Computed values

1. PtAgCu2 in P4mm: EAM (force field) (remark: doubtful: it relaxed to a cell whose proportions differ from the given one's by over 8%) C44 62.14 GPa, Poisson's ratio from the Hill-averaged bulk and shear moduli 0.355, longitudinal sound speed in the polycrystalline material 3.825 km/s, transverse wave speed cT in a polycrystalline solid 1.811 km/s, elastic Debye temperature θD 253.3 K
2. trigonal AlTe in No. 164: HSE06+D3 lowest optical-branch frequency at the BZ center (negative for an imaginary mode) 49.92 1/cm
3. rhombohedral Zn₄MgSe₃Te₂ in No. 160, +2% biaxial strain in the (0001) plane, other dimensions held: hybrid DFT (HSE06) average nearest-neighbor distance 2.551 Å, minimum first-shell distance around Te 2.651 Å, longest Te–neighbour distance in the first coordination sphere 2.815 Å
4. monoclinic GaAlHgSe₂ in No. 12: evGW@r²SCAN calculated band-gap energy 2.2 eV